DFT results

We ran optB88-vdW//rev-vdW-DF2 on the Ni(PF3)4(g)/SiH4(g) process that deposits one formula unit of solid NiSi and evolves 4 PF3(g) and 2 H2(g) (remark: this method missed its lab check, putting depositions too far uphill) and found that its free energy of reaction, ΔG_r, at 200 °C and a partial pressure of 1 bar for each gas is -2.22 eV, its free energy of reaction, ΔG_r, at 300 °C and a partial pressure of 1 bar for each gas is -2.79 eV and its free energy of reaction, ΔG_r, at 400 °C and a partial pressure of 1 bar for each gas is -3.36 eV.